Computed values

gas-phase reaction Ir(acac)3 + HF → IrF(acac)2 + Hacac, acac: acetylacetonato; PBE0-D3(BJ) (remark: not checked against measurements); reaction enthalpy at 298 K 174.0 kJ/mol; reaction entropy at 298 K and 1 bar 92 J/(mol K)
atomic C adsorbed on Al/Ni-terminated NiAl(110) precovered with 4.3 CO per nm², 0.94 nm² cell; rev-vdW-DF2 (remark: this method missed its lab check on clean surfaces); formation energy (against CH4(g) and H2(g)) 2.26 eV; change in adsorption energy from the clean surface (positive if weaker) 0.25 eV
a-InGaZnO4 at a low density of 5.53 g/cm³, O atom (bonded to 1 In and 2 Ga; 2.86 Å from the defect) at interstitial H (charge -1; as a hydroxyl; nearest metals In at 2.6 Å, Ga at 2.6 Å, Ga at 3.1 Å, In at 3.3 Å and Ga at 3.4 Å); r2SCAN meta-GGA (remark: not checked against measurements; a learned potential made the glass; metals trap two of the electrons, and in HSE06 such forms are almost never as stable as charge +1; without the cell's charged background, about 0.2 eV higher per unit of positive charge; with the core hole its sign may differ); initial-state O 1s binding-energy shift (relative to its element's mean in the defect-free film) 1.07 eV; initial-state O 1s binding-energy shift (relative to the same atom without the defect) 0.21 eV
β-Si3N4(0001) surface terminated with 6.0 NH2 and 6.0 NH per nm², band of the symmetric N-H stretch of weakly hydrogen-bonded NH2 bonded to Si (2 modes per cell) at the reacting site before the step N-H* + SiMe2(NMe2)2 → N-SiMe2(NMe2)* + HNMe2, 1.5 nm² cell; rev-vdW-DF2 (remark: not checked against measurements); infrared intensity (per cell, field normal to the surface) 0.0 km/mol
the gas-phase dissociative ionization e⁻ + LaCl3(OH2) → LaCl2(OH2)⁺ + Cl + 2 e⁻; CCSD(T)//ωB97X-D3(BJ) (remark: not checked against measurements); thermochemical threshold energy at 0 K 10.78 eV
gaseous IF2, name: iodine difluoride; ωB97X-D3(BJ); I-F distance (center to ligand) 1.960 Å; F-I-F angle 160 degrees
reaction Al(C2H5)(acac)* → Al(C2H5)* + acac* on Al-terminated RuAl(100), acac: acetylacetonate; harmonic transition-state theory on RPBE//rev-vdW-DF2 (remark: only an estimate, as no saddle converged); log10 of the forward rate constant in s⁻¹ (200 °C) -3.2; log10 of the forward rate constant in s⁻¹ (300 °C) -0.1; log10 of the forward rate constant in s⁻¹ (400 °C) 2.1; log10 of the backward rate constant in s⁻¹ (300 °C, per site at unit coverages) 13.1
gas-phase reaction SiF2(CH3)2 → SiF(CH2)(CH3) + HF; ωB97M-V//PBE0-D3(BJ) (remark: not checked against measurements); reaction enthalpy at 298 K 393.1 kJ/mol
amorphous mixed oxide of indium, gallium and zinc in the atomic proportions 1:1:2, 11 non-hydroxyl O atoms (those within 4 Å of the defect) at interstitial H (charge +1; as a hydroxyl; nearest metals Zn at 2.3 Å, In at 2.6 Å, In at 2.8 Å, Ga at 2.8 Å and Zn at 3.3 Å); r2SCAN meta-GGA (remark: not checked against measurements; a learned potential made the glass; without the cell's charged background, about 0.2 eV higher per unit of positive charge); mean initial-state O 1s binding-energy shift (relative to the same atoms without the defect) 0.10 eV
amorphous SiO2 with 4.1 OH per nm², reaction [C6H4N3]* + Ru(tmm)(CO)3 → [C6H4N3]Ru(tmm)(CO)2* + CO (Ru(tmm)(CO)3 = tricarbonyl(trimethylenemethane)ruthenium) at a full inhibitor layer of benzotriazole (bound by benzotriazole + OH* → C6H4N3* + H2O; 2.1 per nm²), 1.45 nm² cell, gas at 10 Pa; transition-state theory on rev-vdW-DF2//r²SCAN+rVV10 (remark: not checked against measurements; from a constrained structure, not a true saddle; one patch of a glass that a learned potential made; the slab has a lower form; the true top may be higher; with estimated vibrations); Arrhenius activation energy of the reaction from the adsorbed state (250 °C) 1.15 eV; log10 of the rate constant of the reaction from the adsorbed state in s⁻¹ (250 °C) 0.8; log10 of the reaction probability per collision (250 °C) -11.0
gas-phase reaction Si(NMe2)4 + HF → SiF(NMe2)3 + HNMe2; ωB97M(2)//PBE0-D3(BJ) (remark: not checked against measurements; the barrier from the reactants' complex may be much higher); activation enthalpy at 298 K (one step, from separated reactants) 30.5 kJ/mol
SrCu2Si2 (space group I4/mmm), (001) top surface, current along [100], single crystal with fully diffuse surfaces; r²SCAN + a Boltzmann size-effect model (remark: not checked against measurements; its bulk resistivity comes from a calculation that missed its lab check); thin-film resistivity at 295 K (5 nm thick) 23.9 μΩ cm; thin-film resistivity at 295 K (10 nm thick) 18.2 μΩ cm; thin-film resistivity at 295 K (20 nm thick) 14.9 μΩ cm
monoclinic (P21/c) Hf0.5Zr0.5O2 where Al and Ti occupy 12.5% and 6.25% of the cation sites and compensating vacancies occupy 3.12% of the O sites, stress-free, one quasi-random Hf13Zr13Al4Ti2O62 cell; r²SCAN+rVV10; effective coordination number of Al 5.0; mean bond length of Al 1.894 Å; effective coordination number of Hf 6.5; mean bond length of Hf 2.115 Å; effective coordination number of Zr 6.4; mean bond length of Zr 2.119 Å
GaAs, H incorporated on the As sublattice, charge +2, H relaxed off the site, no free-carrier scattering, 1e20 defects/cm³; HSE06 (partly with r²SCAN force constants) + T-matrix and Boltzmann transport (remark: the same calculation in r2SCAN missed its lab check on dopants that give free carriers; rough, as an atom is too loosely held to be harmonic); lattice thermal conductivity at 300 K (with only the defect's mass change) 37.5 W/(m K)
Si, complex formed by substitutional Te and interstitial F, charge +1, C3v symmetry; HSE06 at r²SCAN's lattice; bond length F-Si (at the defect, 64-site cell, one k-point) 1.702 Å
polar orthorhombic (Pca21) ZrO2 with Mo on 12.5% of the cation sites and compensating vacancies on 6.25% of the cation sites, stress-free, one quasi-random Zr26Mo4O64 cell, uniform polarization reversal with the polar and spacer layers swapping roles; HSE06 on r²SCAN+rVV10 geometries (remark: the band's highest image may be no saddle); calculated band gap (at the transition state) 3.75 eV
Zr at the Σ9 (221)[1-10] symmetric tilt grain boundary in bcc Mo, one solute atom per 0.89 nm²; DFT (PBEsol) (remark: only its sign in r2SCAN was checked against measurements); Rice-Wang change in the work of separation per solute atom (negative if embrittling) (solute left where the cleavage finds it) 0.27 eV
bare Cu(111) surface, RuO4 adsorbed on a full inhibitor layer of 3-hexyne (bound by hexyne → C6H9* + ½ H2; 2.7 per nm²), 1.48 nm² cell, gas at 10 Pa; transition-state theory on optB88-vdW//r²SCAN+rVV10 (remark: not checked against measurements; the inhibitors move aside, over an unknown barrier; with estimated vibrations); log10 of the equilibrium fractional coverage by the intact molecule, ignoring reactions (250 °C) 0.0
gaseous SnCl2Br2, name: dibromodichlorotin; binary-encounter-Bethe (BEB) theory on Hartree-Fock orbitals with an ωB97M-V threshold (remark: not checked against measurements); total electron-impact ionization cross section at 100 eV 15.4 Å²; total electron-impact ionization cross section at 200 eV 11.7 Å²; total electron-impact ionization cross section at 500 eV 6.61 Å²; total electron-impact ionization cross section at 1000 eV 3.94 Å²
an extra In atom in fluorosilicate glass (SiOF) with 7% F, mean over cells' lowest sites; r2SCAN meta-GGA (remark: not checked against measurements; the glass is a bond-switching model; inside a band); transition level above valence band (+3/+2) -0.27 eV; transition level above valence band (+2/+1) -0.16 eV
HNMe2 adsorbed on a free monolayer of MoS2, coverage 0.72 per nm², intact; RPBE-D3//r²SCAN+rVV10 (remark: not checked against measurements); adsorption energy (negative if bound) -0.39 eV
adsorbed C2H5 on Ru(0001); rev-vdW-DF2; shortest bond from adsorbate C to surface Ru 2.18 Å; shortest bond from adsorbate H to surface Ru 1.96 Å; longest C-H bond length within the adsorbate 1.16 Å; C-C bond length within the adsorbate 1.54 Å
cubic diamond (C), interstitial F, charge +1, no free-carrier scattering; HSE06 (partly with r²SCAN force constants) + T-matrix and Boltzmann transport (remark: the same calculation in r2SCAN missed its lab check on dopants that give free carriers; from a small supercell, whose images affect the defect strongly; rough, as an atom is too loosely held to be harmonic); threshold defect concentration (lowering the lattice thermal conductivity at 300 K by 10%) 3.7e+18 cm⁻³; threshold defect concentration (lowering the lattice thermal conductivity at 300 K by 50%) 5.5e+19 cm⁻³
neutral Na atom interacting with a neutral Sn atom in vacuum, lowest electronic state found, positive if the Sn end is positive; scalar-relativistic r²SCAN; dipole moment (0.25 Å apart) -2.13 D; dipole moment (0.3 Å apart) 1.27 D; dipole moment (0.35 Å apart) -0.27 D; dipole moment (0.4 Å apart) 0.02 D; dipole moment (0.45 Å apart) 0.52 D; dipole moment (0.5 Å apart) 1.26 D